Calculations on As-doped AlN (P63mc, 2.78% of N sites substituted, 1.3×10²¹ cm⁻³) (periodic neutral impurities, r2SCAN lattice of the undoped host, spin-orbit coupling neglected) with TASK on r²SCAN geometries (remark: not checked against measurements; the valence band edge is ill-defined) yield a calculated mean energy of the As p level in the gap (above the valence band edge) of 0.84 eV, a calculated bottom of the As p level in the gap (above the valence band edge) of 0.53 eV, a calculated top of the As p level in the gap (above the valence band edge) of 1.13 eV, a filling of the As p level in the gap of 100 % and a share on As of the As p level in the gap of 39 %.